First-principles data

We ran AM05 on ordered Nb4CuAl0.5In0.5 (P422, No. 89) (remark: doubtful: it includes the strain energy of another functional's geometry) and found that its energy of mixing from Nb4CuIn and Nb4CuAl in the I422 structure is -9.013 meV/atom.